DFT results

Ni₅Hg₄Ga (P4/m) by PET-OMat-S (machine-learned potential) => frequency of the lowest Γ-point optical mode (negative values denote imaginary frequencies) 44.82 1/cm